{"formula": "bare Co(0001)", "case": "ordered monolayer of the alkyne C20H38 (R-C≡CH → RCC* + ½ H2, R = octadecyl), 3.81 molecules per nm², 1 per cell", "xc": "BEEF-vdW on rev-vdW-DF2 geometries", "remark": "not checked against measurements", "grafting energy per molecule from the vapour onto the ungrafted surface (favourable when negative) [eV]": -2.53, "work function of the unfunctionalized surface [eV]": 5.13}
{"formula": "bare (100)-oriented ZrN surface", "case": "ordered monolayer of the phosphonic acid C4H11O3P (R-PO(OH)2 → RPO3H* + ½ H2, R = butyl), 3.82 molecules/nm², 2 per cell", "xc": "optB88-vdW on rev-vdW-DF2 geometries", "remark": "not checked against measurements", "grafting energy per molecule from the vapour onto the ungrafted surface (favourable when negative) [eV]": -4.47}
{"formula": "bare (100)-oriented MgO surface", "case": "ordered monolayer of the thiol C6H6S (R-SH → RS* + H*, R = phenyl, H* on a surface anion), 4.55 molecules/nm², 2 per cell", "xc": "r2SCAN+rVV10 on rev-vdW-DF2 geometries", "remark": "not checked against measurements; protons moved, so the layer isn't quite the equation's product", "grafting energy per molecule from the vapour onto the ungrafted surface (favourable when negative) [eV]": -0.99}
{"formula": "bare Ga2O3(010) in its β phase", "case": "ordered monolayer of the thiol C6H6S (R-SH → RS* + H*, R = phenyl, H* on a surface anion), 1.46 molecules/nm², 1 per cell", "xc": "BEEF-vdW on rev-vdW-DF2 geometries", "remark": "not checked against measurements; the uncoated surface has a lower, rebuilt form", "grafting energy per molecule from the vapour onto the ungrafted surface (favourable when negative) [eV]": -2.44}